DFT results

At the PET-OMat-S (machine-learned potential) level, V_Sb⁰ (4-fold site) in MgLa₂Ni₄Sb₃ (P-4m2, No. 115) (30-atom cell, μ_i = μ_i(pure element)) shows a formation energy of 3.6 eV.